formula & space group & theory & result \\
\hline
AlGa$_2$Au$_2$ & No. 194 & r2SCAN & unsigned quadrupole coupling constant (QCC) of Al 5.28 MHz; highest nuclear quadrupole resonance frequency of aluminum 1.59 MHz \\
ScLa$_2$CaSe$_4$ & No. 10 & r2SCAN+rVV10 & unsigned quadrupole coupling constant (QCC) of Sc 1.22 MHz; highest nuclear quadrupole resonance frequency of scandium 0.256 MHz \\
Al$_2$Pd$_2$Ti$_3$ & No. 166 & r2SCAN & unsigned quadrupole coupling constant (QCC) of Al 6.68 MHz; highest nuclear quadrupole resonance frequency of aluminum 2.00 MHz \\
WYBaNaO$_6$ & No. 216 & r2SCAN & unsigned quadrupole coupling constant (QCC) of O 0.527 MHz; highest nuclear quadrupole resonance frequency of oxygen 0.155 MHz \\
PdNi & No. 63 & r2SCAN & unsigned quadrupole coupling constant (QCC) of Pd 20.8 MHz; highest nuclear quadrupole resonance frequency of palladium 5.68 MHz \\
BaLaAg10 & Pmmm & r2SCAN & unsigned quadrupole coupling constant (QCC) of La 42.7 MHz; highest nuclear quadrupole resonance frequency of lanthanum 9.10 MHz \\
Au2Ge2Bi & I4/mmm & r2SCAN & unsigned quadrupole coupling constant (QCC) of Bi 259 MHz; highest nuclear quadrupole resonance frequency of bismuth 43.2 MHz \\
Zn$_2$Cu$_5$Ge & No. 139 & r2SCAN & unsigned quadrupole coupling constant (QCC) of Ge 9.62 MHz; highest nuclear quadrupole resonance frequency of germanium 1.60 MHz \\